Simulation summary

GGA-PBEsol run on o-ZrO2 (Pca2₁, polar), (001) film at -3% biaxial strain, single domain, axis 1 the long one and 3 along the polarization as counted from fluorite (remark: not checked against measurements) finished: stiffness coefficient C44 = 86 GPa, stiffness coefficient C55 = 101 GPa, stiffness coefficient C66 = 149 GPa
PBEsol ΔSCF on r2SCAN+rVV10 geometries run on amorphous HfO2 with 6.7 OH per nm², surface Hf atom (bonded to 6 O, and to Cl of the adsorbate; 1.3 Å below the adsorbate-free surface's top heavy atom) beside reacted Si(nPr)Cl3 (split into C3H7Cl2Si (on O) and Cl (on Hf)), coverage 0.84 per nm² (remark: its lab check passed, but had no case like this; one small patch, and a learned potential made the glass; its calibration, in a metal, may not carry over; other products may be lower; less sure for a transition metal in a compound) finished: Hf 4f7/2 XPS binding energy referred to the vacuum level of the surface before adsorption and calibrated to a single measured peak = 21.03 eV
transition-state theory on ωB97M-V//r2SCAN+rVV10 run on (3 NH2 + 1 NH3) per 4 top Al atoms on AlN(0001), aniline adsorbed, 1.00 nm² cell, gas at 10 Pa (remark: not checked against measurements; the polar slab has an unscreened field) finished: log10(equilibrium coverage) of the molecularly adsorbed species at 250 °C, as a fraction of sites and with reactions neglected = -6.3
scalar-relativistic r2SCAN run on F–Xe pair (neutral atoms, isolated), lowest electronic state found, spin-unrestricted finished: ⟨S²⟩ value at R = 1.1 Å = 0.75, ⟨S²⟩ value at R = 1.2 Å = 0.75, ⟨S²⟩ value at R = 1.3 Å = 0.75, ⟨S²⟩ value at R = 1.4 Å = 0.75, ⟨S²⟩ value at R = 1.5 Å = 0.75, ⟨S²⟩ value at R = 1.6 Å = 0.75
PBE0-D3(BJ)/SMD//B3LYP-D4 with 12 explicit outer waters run on H⁺ release from aqueous [Mn(OH)(H2O)5]⁺ to form dissolved [Mn(OH)2(H2O)4] (remark: the same calculation in ωB97M-V/SMD missed its lab check; the method's mean absolute error on like measurements is 2.2 log units) finished: −log Ka at 25 °C = 9.8
transition-state theory on optB88-vdW//r2SCAN+rVV10 run on Cu2O(100) surface bearing 5.6 bridging OH groups per nm², representing the native oxide of copper, reaction Ru(tmm)(CO)3 → Ru(tmm)(CO)2* + CO (Ru(tmm)(CO)3 = tricarbonyl(trimethylenemethane)ruthenium) at a full inhibitor layer of acetylacetone (enol) (bound by Hacac + OH* → C5H7O2* + H2O; 2.8 per nm²), less one molecule per cell,, 1.43 nm² cell, gas at 10 Pa (remark: not checked against measurements; from a constrained structure, not a true saddle; with estimated vibrations) finished: log10(net TOF / s⁻¹) at 150 °C, without competing reactions = -13.1, log10(net TOF / s⁻¹) at 250 °C, without competing reactions = -10.9, log10(net TOF / s⁻¹) at 350 °C, without competing reactions = -9.3
r²SCAN run on amorphous multicomponent oxide with In, Ga and Zn cations in a mole ratio of 2:1:1, O atom (bonded to 3 In and 1 Ga; 2.45 Å from the defect) at an O vacancy (charge 0; the missing O was bonded to 3 In; nearest metals In at 1.7 Å, In at 1.9 Å, In at 2.3 Å, In at 3.1 Å and Ga at 3.3 Å) (remark: such values missed their lab check; a learned potential made the glass) finished: C_Q (e²qQ/h) of ¹⁷O = 2.38 MHz, quadrupolar asymmetry = 0.64
optB88-vdW on rev-vdW-DF2 geometries run on hydroxylated α-Al2O3(0001), with 15.3 bridging OH per nm², ordered monolayer of the silanetriol C2H8O3Si (O-H* + R-Si(OH)3 → O-Si(OH)2R* + H2O, R = ethyl), 5.11 molecules per nm², 1 per cell (remark: this kind of calculation missed its lab check; such changes were mostly too negative; the silanes aren't cross-linked) finished: coating-induced vacuum level shift without band bending = 0.99 eV